Simulation summary

Crystal	Theory	Remark	Result
free-standing 2H-MoS₂ monolayer with Ni at the Mo site	HSE06	a hybrid suits the metal reservoir poorly; not checked against measurements	neutral formation energy relative to fcc Ni and bcc Mo 5.03 eV
free-standing 2H-WSe₂ monolayer with Si at the Se site	rev-vdW-DF2	not checked against measurements	formation energy when neutral (from diamond-structure Si and solid Se) 2.91 eV
free-standing 2H-WS₂ monolayer with Ge at the S site	rev-vdW-DF2	a lower bound, as the guest's own compounds aren't counted; not checked against measurements	E_form of the neutral defect, W-rich, Ge reference: diamond-structure bulk 2.25 eV; E_form of the neutral defect, S-rich, Ge reference: diamond-structure bulk 3.50 eV